DFT results

Within r²SCAN, an O atom (bonded to 1 In, 1 Ga and 1 Zn; 2.98 Å from the defect) at an O vacancy (charge +2; the missing O was bonded to 2 In and 1 Ga; nearest metals Ga at 1.9 Å, In at 2.4 Å, In at 2.6 Å, Ga at 3.5 Å and Ga at 3.5 Å) in amorphous InGaZnO₄ quenched at 270 K/ps (remark: such values missed their lab check; a learned potential made the glass) is found to have an oxygen-17 quadrupolar coupling C_Q of 5.70 MHz and a quadrupole asymmetry parameter η of 0.46.
Within ωB97M-V//PBE0-D3(BJ), the gas-phase reaction cyclo[C(C(CH3)2)CHCHC(CH2)CHCH] → cyclo[C(C(CH2)(CH3))CHCHC(CH2)CHCH] + H is found to have a molar enthalpy of reaction at 298 K of 275.6 kJ mol⁻¹.
Within ωB97X-D3(BJ), gaseous SiCl3(Me-amd)⁻ (doublet, anion of: trichloro(N,N'-dimethylacetamidinato)silane) is found to have an E_ZPE of 3.709 eV.
Within r²SCAN, 1/2[11̄0](111) slip in CdTe (cadmium telluride) (#216) (shuffle set, p = 2×10²⁰ cm⁻³) is found to have a magnitude of the slip vector of 4.637 Å.
COOH on O-precovered Ru(0001) (11.8 O/nm²) (slab cell with a surface area of 1.02 nm²) was studied in r2SCAN+rVV10//rev-vdW-DF2 (remark: the same calculation in rev-vdW-DF2 missed its lab check on clean surfaces), where its formation energy E_f with respect to gaseous H₂O, CH₄ and H₂ equals 1.84 eV and its change in adsorbate binding energy from the clean surface (positive = weakened, negative = strengthened) equals 0.74 eV.
Within DD-PBE0 on HSE06 geometries, a substitutional Si impurity at the N site in wurtzite aluminum nitride (#186) (charge +1, spin 1, about Cs symmetry, nucleus: N with 4 Al at 1.88 to 1.91 Å, 3.25 Å from the atom with the most spin) is found to have an a_iso(¹⁴N) of 3.61 MHz, a ¹⁴N anisotropic hyperfine constant b (A∥ = a + 2b) of 1.10 MHz, a quadrupolar coupling constant CQ for nitrogen-14 of 0.34 MHz and a spin-up minus spin-down electron count in the atom's Voronoi cell of 0.042 electrons.
Within LAK on r2SCAN geometries, an H atom (neighbours Zn at 1.72 Å (which has 4 O), Zn at 1.87 Å (4 O); nearest O at 2.23 and 2.31 Å) with the most spin in its sphere at interstitial H (charge 0; as H on metal; nearest metals Zn at 1.7 Å, Zn at 1.9 Å, Zn at 2.5 Å, Zn at 3.1 Å and Zn at 3.1 Å) in amorphous oxide of In and Zn in the atomic ratio 1:1 (remark: a learned potential made the glass; the structure isn't a minimum in HSE06; this form is never the stable one in HSE06) is found to have an isotropic hyperfine constant A_iso of ¹H of 795 MHz, a ¹H hyperfine interaction along the principal axis of weakest coupling of 794 MHz, a middle eigenvalue of the ¹H hyperfine matrix (ordered by magnitude) of 795 MHz and a ¹H hyperfine coupling tensor principal component (largest in magnitude) of 797 MHz.
Within HSE06 (relaxed in HSE06), the N-for-O substitution in amorphous In-Zn oxide with 2 In to every 1 Zn (on O site, pre-defect bond distances 1.98 Å to Zn and 2.12/2.12/2.59 Å to In) (remark: a learned potential made the glass; not checked against measurements, and a related check on crystals missed; one site in one model) is found to have a (+1/0) level's depth below the conduction band minimum of 0.50 eV, a (0/−1) level's depth below the conduction band minimum of 0.59 eV, a (+1/−1) level relative to the valence band maximum of 1.42 eV, a (+1/0) level relative to the valence band maximum of 1.47 eV and a (0/−1) level relative to the valence band maximum of 1.38 eV.
Within r²SCAN, an In atom (bonded to 5 O; 3.77 Å from the defect) at an O vacancy holding one H (charge +1; as H on metal; the missing O was bonded to 3 In and 1 Ga; nearest metals Ga at 2.1 Å, In at 2.2 Å, In at 2.3 Å, In at 2.6 Å and Zn at 3.6 Å) in amorphous oxide with a metal composition of In:Ga:Zn = 3:2:1 (remark: not checked against measurements; a learned potential made the glass; without the cell's charged background, about 0.2 eV higher per unit of positive charge; with the core hole its sign may differ) is found to have a ΔEB(In 1s, initial state) with respect to the pristine-film In average of 0.31 eV and an initial-state chemical shift of the In 1s XPS binding energy from the same atom's defect-free value of 0.03 eV.
Within ωB97M(2)//PBE0-D3(BJ), the gas-phase reaction Ga(allyl)Me2 → GaMe2 + allyl (remark: not checked against measurements) is found to have a ΔH_diss(298 K) of the bond of 257.8 kJ mol⁻¹.
An O atom (bonded to 2 Ga and 1 Zn; to 1 Ga and 3 Zn without the defect; 1.63 Å from the defect) at an O vacancy (charge +2; the missing O was bonded to 1 In, 1 Ga and 1 Zn; nearest metals Zn at 1.7 Å, Ga at 2.0 Å, In at 2.3 Å, Ga at 2.6 Å and Ga at 2.8 Å) in amorphous oxide with a metal composition of In:Ga:Zn = 1:3:2 was studied in r²SCAN (remark: such values missed their lab check; a learned potential made the glass), where its oxygen-17 quadrupolar coupling C_Q equals 3.37 MHz and its quadrupole asymmetry parameter η equals 0.44.
Within DD-r2SCAN, a substitutional Os impurity at the Si site in beta-silicon nitride (#176) (total magnetic moment 1 μB for q = -1 and 0 μB for q = -2, metastable configuration at q = -2) (remark: one charge is never the lowest (negative U); a lower electronic state was found; such values missed their lab check) is found to have a photon energy of vertical emission on electron capture at charge -1, if radiative of 0.90 eV, a vertical photoionization energy for electron emission from charge state -2 of 2.51 eV, a vertical emission energy for radiative capture of a hole by the defect in charge state -2 of 4.45 eV and an E_abs for hole photoemission to the valence band from q = -1 (vertical) of 6.05 eV.